Computed values

## C1 Cs1 F1 O3 Pb1 (P-6m2, #187), biaxially strained by +1% in the (0001) plane
HSE results
calculated direct band gap: 5.117 eV
energy relative to the unstrained structure: 0.984 meV/atom
average of the two in-plane principal stresses (tension taken as positive): 0.848 GPa

## Ba1 H1 P1 Sr1 (P63mc, #186)
HISS results
calculated direct band gap: 2.889 eV

## Al1 Cu1 Mg2 Se4 (I-42m, #121), biaxially strained by +1.5% in the (100) plane
DD-r2SCANH results
calculated direct band gap: 3.218 eV

## Ba1 Li2 Na2 P2 (R-3m, #166)
WC results
calculated direct band gap: 1.157 eV

## Sn3SSe2 (C2/m), on the lattice of Pb3SSe2
HISS+SOC results
remark: doubtful: the gap is so narrow that the bands may be crossed or inverted
calculated direct band gap: 0.238 eV

## wolframite indium orthoniobate, +1.5% [100]/[010] shear strain
HSE results
calculated direct band gap: 5.033 eV
energy relative to the unstrained structure: 0.475 meV/atom
shear stress: 0.853 GPa

## Ba2 Bi1 O6 Sc1 (R-3, #148), biaxially strained by -1% in the (0001) plane
M05-2X results
calculated direct band gap: 7.100 eV

## tetragonal calcium wolframate, biaxially strained by +1.5% in the (001) plane
LDA results
calculated direct band gap: 3.939 eV